Calculated properties

crystal  symmetry  theory  magnetic moment per atom [Bohr magnetons per atom]
BaMo3S3  P63/m  r2SCAN+rVV10  0.00